DFT results

formula, space group, method, result
Pd3GeBi2, #36, DFT-r2SCAN, "ħω_p 3.46 eV; vF,rms 5.51 ×10⁵ m/s; ρ0λ product 25.0 ×10⁻¹⁶ Ω m²; lowest free-carrier plasma energy 2.68 eV; maximum plasma frequency 3.84 eV; ρ × λ (best axis) 21.5 ×10⁻¹⁶ Ω m²"
Y3RhIr2InSn2, Amm2, DFT-r2SCAN, mean interband ε″ (800–2500 nm) 28
Pt2Mg9Ba, #141, DFT-r2SCAN, unscreened free-electron (Drude) plasma energy 3.07 eV; lowest unscreened intraband plasma energy over electric-field directions 2.88 eV; lowest plasmon frequency 10.47 eV; localized surface plasmon resonance quality factor −ε1/ε2 at 633 nm 0.89; solar absorptance at zero transmittance 29 %; visible light transmittance of a 10 nm film 31 %
Ag2HgGeTe2Se2, Fmm2, r²SCAN+rVV10, wavelength of the dip in reflectivity 530 nm; minimum reflectance of the dip 27 %
La2Zn2Si3, Cmcm, DFT-r2SCAN, avg. Bader charge (La) 1.38 e; avg. Bader charge (Zn) -0.09 e; avg. Bader charge (Si) -0.86 e
Pd2NdSi, #62, DFT-r2SCAN, avg. Bader charge (Nd) 1.59 e; avg. Bader charge (Pd) -0.79 e; avg. Bader charge (Si) 0.00 e
C14H14ClNO2S, P-1, DFT-HSE06, theoretical Eg 4.26 eV
AgRhS2O8, #12, DFT-r2SCAN, electron effective mass along the b axis 0.78 mₑ; effective electron mass at 25° to the a direction 4.5 mₑ; electron effective mass along a direction 25° from the reciprocal axis c* 26 mₑ
Cu2La2O5, #84, r²SCAN+U, energy above the convex hull 24 meV/atom; density 6.57 g/cm^3
Cr3NbP6O24, #146, r²SCAN+U, energy above the convex hull 55 meV/atom; density 3.13 g/cm^3
Sn3IrY4, #25, DFT-r2SCAN, electron occupation of the 5p subshell per tin atom 3.0; occupied Sn 5p band centre relative to EF -2.47 eV
Y2O5C, #15, DFT-r2SCAN, average volume per atom 12.1 Å³ per atom